S2Ta, point defect Nb_Ta in a sheet, under +4% of biaxial strain in its plane, 1 in 12
functional: PET-OMAD-S (machine-learned potential)
substitution energy: -0.07 eV

AlLa2O6Sc in R-3
functional: PBEsol
highest zone-centre vibration of the computed cell: 720.0 cm⁻¹